Fe3Ta2Hf [P4/mmm] was studied in TPSS, where its net magnetization equals 0.32 μ_B/atom. Within BLYP, MnRh2Al4 [P4/mmm] (on the lattice of MnRh2Cd4) is found to have a net magnetization of 0.00 μ_B/atom. Within DFT (r2SCAN), RhScBaO6 [P-31c] (-1% biaxial strain in the (0001) plane) is found to have a net magnetization of 0.22 μ_B/atom. Cr5CsTe8 [C2/m] (at 0.5 GPa) was studied in hybrid DFT (HSE06), where its net magnetization equals 1.07 μ_B/atom. Within DFT (PBEsol), AlB2-type plutonium diboride (+3% uniaxial strain along [0001], other dimensions held) (remark: not the ground state) is found to have a net magnetization of 1.32 μ_B/atom. PtIrRaO6 [P312] was studied in DFT (PBEsol), where its net magnetization equals 0.11 μ_B/atom. Within DFT (PBEsol), CrTlF6 [R-3] (+1.5% biaxial strain in the (0001) plane, other dimensions held) is found to have a net magnetization of 0.38 μ_B/atom. Al3CrNi2O8 [R-3m] was studied in DFT (PBEsol), where its net magnetization equals 0.49 μ_B/atom. Within hybrid DFT (HSE06), RhPrSi [P4/nmm] (on the lattice of PrCoSi) is found to have a net magnetization of 0.75 μ_B/atom. Experiment gives Fe3Si (Fm-3m) a saturation moment per atom of 1.21 μB (D0_3 (AlFe3 type), 6.5 K). D03 triiron silicide was studied in WC, where its net magnetization equals 1.10 μ_B/atom. Within DFT (LDA), Ni9FeTi2 [P4/mmm] is found to have a net magnetization of 0.38 μ_B/atom. Within DFT (PBEsol), Mn3Si [Pm-3n] is found to have a net magnetization of 0.40 μ_B/atom.